DFT results

| Compound | System | Functional | Remark | Solution energy of Nd taking up hexagonal Nd₂O₃ and giving off monoclinic HfO₂ [eV per Nd] | Doping-induced shift of the dopant-side vacuum level relative to the far-side vacuum level [eV] |
|---|---|---|---|---|---|
| free-standing (100) slab of polar orthorhombic (Pca21) HfO₂ with 6 cation layers | polar axis c, 1×2 cell, bare, doped with 2 Nd for Hf and 1 O vacancy per 51 Å² cell, dopants in the outermost cation layer | r²SCAN on r²SCAN+rVV10 geometries | not checked against measurements; the doped film is only metastable; includes a lasting rearrangement of the host | -0.186 | -1.01 |